DFT results

a Si vacancy near the interface of SiO2 on 4H-SiC(1-100), 5.5 Å into the 4H-SiC from interface 1, at a site bonded to 4 C by HISS (remark: one site in one model; one charge is only metastable; the same calculation in HSE06 missed its lab check) => transition level above valence band of 4H-SiC (-3/-4) 3.86 eV